Simulation summary

* Mg$_{3}$Zn$_{5}$S$_{4}$Se$_{4}$ (Pm), point defect O$_{\mathrm{i}}^{0}$, 32-atom supercell: HSE06@PBE theoretical largest spacing between adjacent energy levels near the Fermi level 2.768 eV, theoretical energy of the lowest unoccupied state relative to the highest occupied state 2.768 eV
* CoCuSbAs (P3m1): DFT-PBEsol lowest zone-centre optic mode frequency (negative when imaginary) 107.4 cm^-1
* Hf$_{2}$NbTaTiC$_{5}$ (Imm2): DFT-PBEsol theoretical energy gap 0.00 eV
* GaSe, sheet: DFT-r2SCAN conduction band minimum below the vacuum level 3.58 eV
* SnGeSTe (R3m), (11-20) surface, 8.2 Å film: DFT-HSE06 conduction band minimum below the vacuum level 3.79 eV
* (1 0 0) RuB$_{2}$ surface (Pmmn), t$_{film}$ = 4.3 Å: r2SCAN+rVV10 (remark: doubtful: it includes the strain energy of another functional's geometry) surface formation energy 3.14 J m-2
* InS (P6$_{3}$/mmc), point defect Si$_{\mathrm{In}}$, 1/16 substitution: SevenNet-l3i5+D3(BJ) (machine-learned potential) substitutional energy 0.42 eV
* Na$_{2}$Cu$_{2}$TeO$_{6}$ (C2/m), point defect Ta$_{\mathrm{Te}}$, 1/4 substitution: DFT-r2SCAN theoretical largest spacing between adjacent energy levels near the Fermi level 0.887 eV, theoretical energy of the lowest unoccupied state relative to the highest occupied state 0.467 eV